compound, method, remark, log10 of the forward rate constant in s⁻¹ (200 °C), log10 of the forward rate constant in s⁻¹ (300 °C), log10 of the forward rate constant in s⁻¹ (400 °C), "log10 of the backward rate constant in s⁻¹ (300 °C, per site at unit coverages)"
Mo(CH3)* → Mo* + CH3* on the Mo(321) surface, harmonic transition-state theory on optB88-vdW//rev-vdW-DF2, "the same calculation in rev-vdW-DF2 missed its lab check on barriers; no saddle, as the path falls straight to the products", 12.4, 12.5, 12.5, 10.4
Ru–F bond scission of RuF* to Ru* + F* over Ru(0001), harmonic transition-state theory on RPBE//rev-vdW-DF2, -, -0.8, 1.6, 3.2, 9.7